DFT results

Q: What does r2SCAN ΔSCF on r2SCAN+rVV10 geometries give for a C atom (in C2H4O; bonded to H, O and C, and to C of the surface) of reacted MeCHO (turned into C3H7O (with CH3 from the slab, on Si)) on CH3-terminated amorphous SiO2 (4.1 Si-CH3 nm⁻²) (coverage 0.69 per nm²) (remark: its lab check passed, but had no case like this; one small patch, and a learned potential made the glass; other products may be lower)?
A: The BE(C 1s) relative to E_vac of the surface prior to adsorption (single-line experimental calibration) is 291.25 eV.

Q: What does r2SCAN ΔSCF on r2SCAN+rVV10 geometries give for a C atom (bonded to 3 H and N; C-N 1.40 Å; one of 3 alike) of intact adsorbed Al(NMe2)3 on O-precovered Ru(0001) (0.25 ML, hcp sites, 2×2) (coverage 0.99 per nm²) (remark: its lab check passed, but had no case like this)?
A: The binding energy Eb of the carbon 1s level with respect to the Fermi energy after calibration to one experimental line is 285.01 eV.